aqueous reaction of the OH⁻ ion with GeF3–OSi(OH)3 (a molecular model of germanium silicate) to cleave the Ge–O linkage, microsolvated by 3 extra waters, 1 mol/L etchant, associative route; ωB97M-V/SMD//B3LYP-D4 (remark: this method missed its lab check); electronic energy of the fourth TS, with 2 H atoms transferred, relative to separated reactants -186.8 kJ/mol; ΔE_elec of adduct IM4 relative to the isolated reactants -191.6 kJ/mol; H-transfer TS5 electronic energy relative to the reactant asymptote -188.3 kJ/mol; electronic energy ΔE of intermediate 5 (adduct) with respect to the free reactants -202.2 kJ/mol; E_el(TS6) − E_el(separated reactants) for Ge-O cleavage -199.8 kJ/mol; relative electronic energy of the product complex (separated reactants set to zero) -217.1 kJ/mol
H2O2-mediated Hf–O bond scission in the HfO2 model cluster Hf(OH)3-OHf(OH)3 in water without cleavage of the etchant's O–O bond, microsolvated by 3 extra waters, 1 mol/L etchant, metal binds the entering ligand first; ωB97M-V/SMD//B3LYP-D4 (remark: this method missed its lab check; includes the metal's uptake of water; the metal may hold too few waters; forms with a further bridge, which can be much lower, were left out); electronic energy of the fourth transition state (Hf–O bond breaking) with respect to the isolated reactants -137.7 kJ/mol; relative electronic energy of the product complex (separated reactants set to zero) -145.1 kJ/mol